HSE06 on r2SCAN geometries gives an O atom (bonded to 1 In, 1 Ga and 2 Zn; 3.38 Å from the defect) at interstitial H (charge -1; as H on metal; nearest metals Zn at 1.6 Å, In at 2.0 Å, Zn at 3.2 Å, Zn at 3.3 Å and In at 3.7 Å) in low-density amorphous InGaZnO4 (5.53 g/cm³) (remark: such values missed their lab check; a learned potential made the glass; usually not the lowest form at this charge) a quadrupole coupling C_Q of ¹⁷O of -2.35 MHz.
ωB97M-V//r2SCAN+rVV10 predicts that the reaction [C2H3O2]* + Hf(NEtMe)4 → NEtMe* + [C2H3O2]Hf(NEtMe)3* (Hf(NEtMe)4 = tetrakis(ethylmethylamido)hafnium) at a full inhibitor layer of acetic acid (bound by AcOH + OH* → C2H3O2* + H2O; 6.7 per nm²), less one molecule per cell, on a-HfO2 slab with 6.7 surface OH per nm² (1.19 nm² cell) (remark: not checked against measurements; one patch of a glass that a learned potential made) has a reaction energy (from the separated reactants to the adsorbed products) of 0.32 eV.
r2SCAN predicts that dissolved Ru in Nb4N3 (I4/mmm) (rich limits set by the pure elements or spontaneous vacancies, ignoring other compounds) (remark: this method missed its lab check) has an equilibrium activation energy of diffusion by Nb vacancies, from its most stable site (Nb-rich) of 4.76 eV and an equilibrium activation energy of diffusion by Nb vacancies, from its most stable site (N-rich) of 3.13 eV.
r2SCAN + SOC + a Boltzmann size-effect model predicts that ScRu2 (P6_3/mmc) (averaged over orientations, single crystal with fully diffuse surfaces) (remark: not checked against measurements; its bulk resistivity comes from a calculation that missed its lab check) has a thin-film resistivity at 295 K (5 nm thick) of 86.0 μΩ cm, a thin-film resistivity at 295 K (10 nm thick) of 79.6 μΩ cm, a thin-film resistivity at 295 K (20 nm thick) of 76.6 μΩ cm and a thin-film resistivity at 295 K (50 nm thick) of 74.9 μΩ cm.
optB88-vdW//rev-vdW-DF2 predicts that the reaction MoCpN(CO)* → MoCpN* + CO* on Mo(110) (remark: this method puts whole depositions too far uphill) has a reaction energy (each species adsorbed separately) of 0.74 eV.
harmonic transition-state theory on r2SCAN+rVV10//rev-vdW-DF2 predicts that the reaction CHCHCHCHCHC* + O* → CCHCHCHCHC* + OH* on Rh(111) (remark: the same calculation in rev-vdW-DF2 missed its lab check on barriers; the slab's lower magnetic state isn't used) has a log10 of the forward rate constant in s⁻¹ (200 °C, per site at unit coverages) of -0.7, a log10 of the forward rate constant in s⁻¹ (300 °C, per site at unit coverages) of 1.7, a log10 of the forward rate constant in s⁻¹ (400 °C, per site at unit coverages) of 3.5 and a log10 of the backward rate constant in s⁻¹ (300 °C, per site at unit coverages) of 1.8.
r2SCAN + SOC + Boltzmann transport with a constant relaxation time gives BaCuN (C2/c) (r2SCAN structure, axes b < c < a) (remark: the same calculation in r2SCAN missed its lab check on Hall coefficients for a constant mean free path; its Fermi surface is small, so slight doping could change this greatly; it has a gap, or nearly one, in some functional, so may be no metal; so anisotropic that a polycrystal's value can lie far from the mean) an ordinary weak-field Hall coefficient at 295 K (negative if electron-like) (averaged over directions) of -2050 ×10⁻¹⁰ m³/C.
rev-vdW-DF2//r2SCAN+rVV10 predicts that (dimethylamino)trimethylsilane adsorbed on amorphous WO3 slab with a surface OH density of 4.1 per nm², modeling the native oxide on tungsten (1.46 nm² cell) (remark: not checked against measurements; one patch of a glass that a learned potential made) has a molecular adsorption energy (negative if bound) of -0.72 eV.
r2SCAN predicts that a Zn atom (neighbours O at 1.83, 1.85 and 1.91 Å; nearest metal Zn at 3.07 Å; 2.56 Å from the defect) at an O vacancy (charge +2; the missing O was bonded to 1 Ga and 3 Zn; nearest metals Zn at 2.2 Å, Ga at 2.5 Å, Zn at 2.6 Å, Zn at 2.7 Å and Zn at 3.4 Å) in amorphous In-Ga-Zn-O (In:Ga:Zn = 1:3:6) (remark: such values missed their lab check; a learned potential made the glass) has a quadrupole coupling C_Q of ⁶⁷Zn of 57.6 MHz and a field-gradient asymmetry η of 0.36.
r2SCAN on r2SCAN+rVV10 geometries predicts that one triplet O2 molecule in fluorosilicate glass (SiOF) with 7% F (modelled as Si36F8O68) (at one cell's lowest site, centred 3.02 Å from the nearest atom of the undisturbed glass, closest contact O to F 2.91 Å) (remark: not checked against measurements; the glass is a bond-switching model; the search can miss sites where the gas takes an electron or reacts) has a solution energy (from the free gas, negative if bound) of -0.11 eV.
r2SCAN with HSE06 band edges + a hydrogenic model with r2SCAN's band mass gives B at an interstitial site in β-Ga2O3 (remark: a lower state may be missing; the host's gap may be too narrow) a transition level above valence band (+1/0) of 4.17 eV and a transition level below conduction band (+1/0) of 0.03 eV.
HSE06 on r2SCAN geometries predicts that an O vacancy (charge +1; the missing O was bonded to 3 In and 1 Zn; nearest metals In at 2.1 Å, In at 2.3 Å, Zn at 2.6 Å, In at 2.7 Å and Zn at 2.9 Å) in amorphous In-Ga-Zn oxide (In:Ga:Zn = 3:1:1) (remark: not checked against measurements; a learned potential made the glass; it may ionize in a larger cell; this form is never the stable one in HSE06) has a standard deviation of the whole ESR pattern from In, Ga and H hyperfine splittings of 207.3 mT, a standard deviation of the whole ESR pattern from In, Ga and H hyperfine splittings (without the nucleus that adds most) of 127.8 mT and a participation ratio of the spin (as a share of a cell of about 170 atoms) of 0.115.